r²SCAN+U shifted to the HSE06 gap predicts that nickel scandium oxide (Ni2Sc2O7) (Fd-3m) has a direct absorption coefficient at 589 nm of 3.2 per μm and a η_max of an ideal 0.5 μm thick solar cell (direct transitions only) of 22.2 %.